Computed values

Compound, System, Method, Remark, Isotropic hyperfine parameter A_iso of ¹⁴N [MHz], ¹⁴N anisotropic hyperfine constant b (A∥ = a + 2b) [MHz]
wurtzite AlN, "carbon replacing nitrogen next to lithium replacing aluminum, charge -2, spin 1/2, about C3v symmetry, nucleus: N with 4 Al at 1.87 to 1.94 Å, 2.95 Å from the atom with the most spin, mean of 3 alike", r2SCAN on HSE06 geometries, in a test radical the isotropic part was over 25% off the all-electron value, 9.01, 1.97